Computed values

1. a 5-layer stack of WS2 in AbA BaB AcA CaC AcA stacking, sites lettered from the bottom, anions in capitals: rev-vdW-DF2 with spin-orbit coupling (remark: not checked against measurements) Γ-point valence band edge referenced to the upper vacuum level -5.377 eV, contribution of layer 1 from the bottom to the valence band maximum 3 %, contribution of layer 2 from the bottom to the valence band maximum 19 %, contribution of layer 3 from the bottom to the valence band maximum 39 %, contribution of layer 4 from the bottom to the valence band maximum 32 %, contribution of layer 5 from the bottom to the valence band maximum 7 %
2. 5L-MoSe2 in the AbA-BcB-AbA-BcB-AbA configuration, sites lettered from the bottom, anions in capitals: rev-vdW-DF2 with spin-orbit coupling (remark: not checked against measurements) Γ-point valence band edge referenced to the upper vacuum level -5.175 eV, contribution of layer 1 from the bottom to the valence band maximum 6 %, contribution of layer 2 from the bottom to the valence band maximum 27 %, contribution of layer 3 from the bottom to the valence band maximum 35 %, contribution of layer 4 from the bottom to the valence band maximum 27 %, contribution of layer 5 from the bottom to the valence band maximum 6 %
3. 5L-MoS2 in the AbA/CaC/AbA/CaC/AbA configuration, sites lettered from the bottom, anions in capitals: rev-vdW-DF2 with spin-orbit coupling (remark: not checked against measurements) Γ-point valence band edge referenced to the upper vacuum level -5.552 eV, contribution of layer 1 from the bottom to the valence band maximum 5 %, contribution of layer 2 from the bottom to the valence band maximum 24 %, contribution of layer 3 from the bottom to the valence band maximum 40 %, contribution of layer 4 from the bottom to the valence band maximum 24 %, contribution of layer 5 from the bottom to the valence band maximum 5 %
4. 5-layer stack of BN in Ab Bc Ca Ab Ba stacking, sites lettered from the bottom, anions in capitals: rev-vdW-DF2 with spin-orbit coupling (remark: not checked against measurements) valence band maximum at the K point with respect to the top-surface vacuum level -5.617 eV, contribution of layer 1 from the bottom to the valence band maximum 100 %, contribution of layer 2 from the bottom to the valence band maximum 0.00 %, contribution of layer 3 from the bottom to the valence band maximum 0.00 %, contribution of layer 4 from the bottom to the valence band maximum 0.00 %, contribution of layer 5 from the bottom to the valence band maximum 0.00 %